Simulation summary

Task: estimate the transition-state theory on r²SCAN+rVV10 result for the reaction La-O-H* + Ti(OMe)4 → La-O-Ti(OMe)3* + MeOH (next cycle's ligand exchange; following O-H* + LaCp3 → O-La(C5H5)2* + CpH and then O-La(C5H5)2* + H2O → O-La(C5H5)(OH)* + CpH and then O-La(C5H5)(OH)* + H2O → O-La(OH)2* + CpH; the grafted La is bonded to two O and two OH of the surface) on hydroxylated α-cristobalite SiO2(101) (single silanols, 4.9 OH/nm²) (simulation box cross-sectional area: 1.63 nm2) (remark: this method missed its lab check on barriers; the products lie above the transition state; the starting surface has a lower form).
Answer: lg(k/s⁻¹) for passage over the barrier from the adsorbed state at 100 °C 3.1, lg(k/s⁻¹) for passage over the barrier from the adsorbed state at 200 °C 5.1, lg(k/s⁻¹) for passage over the barrier from the adsorbed state at 300 °C 6.4 and lg(k/s⁻¹) for passage over the barrier from the adsorbed state at 400 °C 7.3